Calculated properties

When one impact of a neutral 14.3 eV Xe atom on adsorbate-free Pt(111) (incidence angle 45° from the surface normal, impact parameters 1.09 and 1.00 Å to two top-layer Pt atoms, slab at 0 K, at peak force on the projectile) is calculated with r²SCAN+rVV10 on r²SCAN geometries (remark: not checked against measurements; one trajectory, not a mean), the PE vs. resting slab + distant projectile is 5.82 eV. We ran r²SCAN+rVV10 on r²SCAN geometries on one impact of a neutral 50 eV Ar atom on clean Si(100)-p(2×2) with buckled dimers (incident along the normal, aimed at a point 0.1 Å from the middle of the widest gap between the top atoms, on a line that passes 2.00 Å from Si 1.4 Å below the top and 0.10 Å from Si 2.7 Å below the top, slab at 0 K, at the moment of the greatest force on the projectile) (remark: not checked against measurements; one trajectory, not a mean) and found that its PE vs. resting slab + distant projectile is 24.02 eV.